First-principles data

With HISS, we obtain for the (010) surface of Bi3TeSe3 (P21/m) (8.1 Å film) a computed E_g^dir of 1.224 eV.